Simulation summary

CoPd2 [Cmcm] was studied in r2SCAN meta-GGA, where its incompressibility equals 174 GPa.